Simulation summary

(11-20) GaBN2 surface [R3m], 7.2-Å-thick slab by PBEsol => electron affinity 3.36 eV
(11-20) ordered Cd0.5Zn0.5Se surface [R3m], 4.1-Å-thick slab by PBEsol => electron affinity 3.68 eV
WSSe [P-3m1], 2D sheet, 1L nanosheet by PBE+D3(BJ) (remark: doubtful) => electron affinity 3.97 eV
(11-20) wurtzite aluminium arsenide surface, 10.1-Å-thick slab by HSE06 => electron affinity 3.67 eV; vs observed: AlAs (F-43m): electron affinity = 3.5 eV (300 K)
(110) ordered PbSn2Se1.5Te1.5 surface [P2/m], 7.6-Å-thick slab by PBEsol => electron affinity 4.36 eV
GaAl2NAs2 [Imm2], (100) surface, 3.8 Å film by r2SCAN+D3(BJ) => electron affinity 3.36 eV
(10-10) 6H-zinc(II) sulfide surface, 10.9-Å-thick slab by WC => electron affinity 4.19 eV; vs observed: ZnS (cubic, F-43m): electron affinity = 3.9 eV (298 K)
(0001) 4H-germanium surface, 13.1 Å slab, dangling bonds saturated with H by PBEsol => electron affinity 4.11 eV
Hf2ZrS6 [R-3], 2D sheet, layer count 2 by PBE => electron affinity 5.27 eV
(11-20) wurtzite aluminum monophosphide surface, 9.6-Å-thick slab by AM05 => electron affinity 3.84 eV
(010) titanium(IV) oxide surface [Pnma], 9.4-Å-thick slab by PBE => electron affinity 4.40 eV; vs observed: TiO2 (rutile, P42/mnm): electron affinity = 4 eV (single crystal, vacuum-reduced n-type, derived using Au work function 4.9 eV, Au Schottky barrier height)
alpha-tin(II) oxide [P4/nmm], 2D sheet, 1L nanosheet by PBE+D3(BJ) => electron affinity 2.37 eV; vs observed: SnO (P4/nmm): electron affinity = 3.8 eV (printed film about 4 nm thick, UPS)